At the DFT-LDA level, VIr3 [Pm-3m] shows a DOS near EF (about ±0.4 eV) of 0.707 states/eV per atom.

According to WC, CrPd2Au6 [C2/m] (remark: not the ground state) has a calculated electronic band gap of 0.00 eV.